DFT results

When those unreacted O-H bonds that were held in place (7 per cell) around the step O-MoCl4* + H2O + H2O → O-MoCl3(OH)* + HCl + H2O (earlier: MoCl5 binds at O-H and loses Cl as HCl) on hydroxylated (101) face of α-cristobalite SiO2 with 4.9 OH nm⁻² present as single silanols (lateral cell size 1.6 nm²) is calculated with finite-field PBEsol (remark: not checked against measurements; the product may have lower forms; each bond is taken as a local mode), the total integrated IR intensity of their stretching bands after the step (out-of-plane polarization) is 328 km/mol.
We ran finite-field PBEsol on those unreacted N-H bonds that were held in place (23 per cell) around the step N-H* + B2H6 → N-B2H5* + H2 on β-phase Si3N4 (0001) surface with areal densities of 6.0 NH2/nm² and 6.0 NH/nm² (lateral cell size 1.5 nm²) (remark: not checked against measurements; each bond is taken as a local mode) and found that its integrated molar absorption coefficient summed over their IR stretching bands (before the step, field normal to the surface) is 214 km/mol.